Simulation summary

With PBE, we obtain for the (100) face of ordered PtGe0.5Si0.5 (#51) (7.5 Å film) a mean distance to the nearest neighbour of 2.479 Å, a distance between the film's outermost nuclei of 5.271 Å and a shortest distance between two atoms of 2.472 Å.

With PBEsol, we obtain for the (11-20) surface of HgZnS2 (P3m1) (3.9 Å film) a mean distance to the nearest neighbour of 2.296 Å, a distance between the film's outermost nuclei of 2.557 Å and a shortest distance between two atoms of 2.244 Å.

Calculations on the (11-20) surface of Ag2ClBr (R-3m) (8.1 Å film) with PBE yield a mean distance to the nearest neighbour of 2.650 Å, a distance between the film's outermost nuclei of 6.867 Å and a shortest distance between two atoms of 2.600 Å.

Calculations on the (001) face of rock-salt calcium oxide (14.2 Å film) with LDA yield a mean distance to the nearest neighbour of 2.327 Å, a distance between the film's outermost nuclei of 11.74 Å and a shortest distance between two atoms of 2.306 Å.

Calculations on the (001) face of rock-salt rubidium bromide (17.0 Å film) with PBEsol yield a mean distance to the nearest neighbour of 3.405 Å, a distance between the film's outermost nuclei of 13.70 Å and a shortest distance between two atoms of 3.385 Å.

With PBE, we obtain for the (110) face of gamma-titanium aluminide (#123) (14.0 Å film) a mean distance to the nearest neighbour of 2.802 Å, a distance between the film's outermost nuclei of 11.93 Å and a shortest distance between two atoms of 2.785 Å.

Calculations on the (010) face of yttrium sesquichloride (Y2Cl3) (#12) (7.7 Å film) with PBE yield a mean distance to the nearest neighbour of 2.676 Å, a distance between the film's outermost nuclei of 6.309 Å and a shortest distance between two atoms of 2.579 Å.

Calculations on the (10-10) surface of δ-AuSn (P63/mmc) (11.5 Å film) with PBE yield a mean distance to the nearest neighbour of 2.840 Å, a distance between the film's outermost nuclei of 9.719 Å and a shortest distance between two atoms of 2.816 Å.